r2SCAN run on Ge2 Mg1 Pt2 Sr1 (P-3m1) finished: Drude plasma energy ħΩ_p = 5.46 eV, RMS Fermi velocity = 7.77 ×10⁵ m/s, ρ0λ product = 13.8 ×10⁻¹⁶ Ω m², smallest principal plasma frequency = 1.97 eV, highest plasma frequency ωp in any direction = 6.54 eV, electrical resistivity times electron mean free path (ρ·λ) for transport along the best axis = 9.86 ×10⁻¹⁶ Ω m²